| compound | space group | case | theory | density of states within about 0.2 eV of the Fermi energy [states/eV per atom] |
|---|---|---|---|---|
| Ge3Sn6C | R3m | pressurized to 6 GPa | r2SCAN+SOC | 0.131 |